Calculated properties

Q: What does WC give for the (110) face of monoclinic In8Sn3 (space group C2/m) (film 13.0 angstroms in thickness) (remark: doubtful: it includes the strain energy of another functional's geometry)?
A: The surface energy σ is 0.52 J m⁻².

Q: What does r2SCAN+rVV10 give for a neutral At-on-Br antisite in GeBrAt (space group P3m1) (27-atom cell)?
A: The mean outward relaxation of the nearest neighbours around the defect is 0.033 Å and the max. displacement of host atoms is 0.034 Å.

Q: What does SOGGA give for the point defect In_Ge (4-fold site) in tetragonal Sr2ScIr4Ge3 (space group P-4m2) (1 of 12 replaced)?
A: The ΔE_sub is 0.05 eV.

Task: estimate the HSE result for the (10-10) face of trigonal Mn2AlO6 (space group P-31m) (film 16.3 angstroms in thickness) (remark: doubtful).
Answer: EA 6.59 eV

Task: estimate the GW (G₀W₀@r2SCAN) result for the point defect Ag_Ca in reznitskyite (CaMgVO4F) (1 of 4 replaced).
Answer: theoretical maximum bandgap in the neighbourhood of the Fermi energy 3.105 eV and theoretical HOMO-LUMO gap 2.620 eV

Task: estimate the r2SCAN+rVV10 result for the (110) face of cubic W3Cr (space group Fm-3m) (film 8.7 angstroms in thickness).
Answer: vacuum work function 4.97 eV

Task: estimate the r²SCAN result for hexagonal Mg3IrGa3Ge2 (space group P-62m).
Answer: cell parameter a 6.766 Å, c-axis length 3.966 Å, density 6.542 g/cc, mean nearest-neighbor separation 2.625 Å and separation of the closest pair of atoms 2.580 Å

Task: estimate the r2SCAN+SOC result for a neutral Al-on-Ta antisite in TaCuAl6 (space group P4/mmm) (32-atom cell, from the pure elements).
Answer: ΔE_f 0.79 eV

Q: What does HSE give for vanadium at the titanium position in hexagonal Ti3Nb2Ge3 (space group P63/mcm) (1 of 12 replaced) (remark: doubtful: it includes the strain energy of another functional's geometry)?
A: The ΔE_sub is 0.53 eV.

Q: What does SOGGA11 give for monoclinic LaTl2BiSe4 (space group P2/m)?
A: The shear modulus (VRH average) is 17.03 GPa, the polycrystalline Young's modulus (Hill) is 40.62 GPa, the Poisson's ratio from the Hill-averaged bulk and shear moduli is 0.193, the polycrystalline longitudinal sound velocity is 2.487 km s⁻¹, the polycrystalline shear wave velocity is 1.535 km s⁻¹ and the elastic Debye temperature θ_D is 160.8 K.

Q: What does HISS give for the (010) face of monoclinic SrAg2Te2 (space group C2/c) (film 8.8 angstroms in thickness)?
A: The theoretical smallest direct gap is 2.115 eV.

Q: What does HSE give for the neutral point defect V_Te (site 6 of 7) in trigonal W2Mo2STe7 (space group P3m1) (36-atom cell, chemical potentials of the pure elements) (remark: doubtful: it includes the strain energy of another functional's geometry)?
A: The ΔE_f is 1.76 eV.

Q: What does GGA-PBEsol give for the point defect Si_P in rhombohedral BaNi2P2O8 (space group R-3) (1 of 8 replaced) (remark: not the ground state; doubtful: the moment doesn't fit the electron count, so bands are partly filled on this k-mesh)?
A: The M_tot per cell is 16.64 μ_B and the max. atomic spin moment m_s is 1.603 μ_B.

Q: What does TM give for monoclinic BaCoSeSO8 (space group Cm) (remark: doubtful: it includes the strain energy of another functional's geometry)?
A: The formation energy is -1.55 eV per atom.

Q: What does PET-OMat-S (machine-learned potential) give for the neutral point defect V_Ru (site 2 of 3) in tetragonal Y2Ru3CoSi4 (space group P-4m2) (30-atom cell, chemical potentials of the pure elements)?
A: The ΔE_f is 2.34 eV.

Q: What does vdW-DF2 give for the (001) face of monoclinic Sn3Se4 (space group C2/m) (film 18.6 angstroms in thickness)?
A: The theoretical VBM–CBM gap is 0.00 eV.